Simulation summary

Task: estimate the r²SCAN+SOC result for the (001) surface of Ag2Zn3Ga2 (space group C2/m) (13.0 Å film).
Answer: work function Φ 4.5 eV

Q: What does HSE06 give for a (0 1 0) slab of Ag-Cu-Ni-Sn compound AgCuNiSn (space group #40) (8.9 Å film)?
A: The work function Φ is 4.4 eV.